Calculated properties

Task: estimate the r²SCAN result for YMoGe3 (space group P63/mmc).
Answer: elastic stiffness C11 181 GPa, elastic stiffness C12 120 GPa, elastic stiffness C13 77.2 GPa, elastic stiffness C33 197 GPa and elastic stiffness C44 66.1 GPa

Task: estimate the r²SCAN+rVV10 result for monoclinic ScTe₅ (space group Cm).
Answer: elastic stiffness C44 10.2 GPa, elastic stiffness C55 12.2 GPa, elastic stiffness C66 21.9 GPa, elastic stiffness C15 4.2 GPa, elastic stiffness C25 -0.5 GPa and elastic stiffness C35 -0.7 GPa

Task: estimate the r²SCAN result for KSn4(PO4)3 (space group R3c).
Answer: elastic stiffness C11 35.7 GPa, elastic stiffness C12 3.3 GPa, elastic stiffness C13 6.9 GPa, elastic stiffness C33 33.3 GPa, elastic stiffness C44 15.9 GPa and elastic stiffness C14 -0.3 GPa

Q: What does r²SCAN+rVV10 give for C12H20CuN12Na2O18 (space group P-1)?
A: The elastic stiffness C45 is -9.1 GPa, the elastic stiffness C46 is 4.8 GPa and the elastic stiffness C56 is -5.8 GPa.

Q: What does r²SCAN+rVV10 give for monoclinic Ba₆PdSe₅ (space group C2/m)?
A: The elastic stiffness C44 is 30.5 GPa, the elastic stiffness C55 is 30.6 GPa, the elastic stiffness C66 is 22.9 GPa, the elastic stiffness C15 is -10.8 GPa, the elastic stiffness C25 is 10.7 GPa and the elastic stiffness C35 is 0.0 GPa.

Q: What does r²SCAN give for rhombohedral gallium(III) oxide (space group R3m)?
A: The elastic stiffness C11 is 348 GPa, the elastic stiffness C12 is 233 GPa, the elastic stiffness C13 is 110 GPa, the elastic stiffness C33 is 351 GPa, the elastic stiffness C44 is 95.1 GPa and the elastic stiffness C14 is 18.2 GPa.

Task: estimate the r²SCAN result for Sc5ZrAs6 (space group C2/m).
Answer: elastic stiffness C44 79.3 GPa, elastic stiffness C55 78.8 GPa, elastic stiffness C66 65.5 GPa, elastic stiffness C15 -18.9 GPa, elastic stiffness C25 19.3 GPa and elastic stiffness C35 0.1 GPa

Q: What does r²SCAN give for orthorhombic Mg₆Ag₅In (space group Immm)?
A: The elastic stiffness C44 is 54.6 GPa, the elastic stiffness C55 is 12.4 GPa and the elastic stiffness C66 is 56.1 GPa.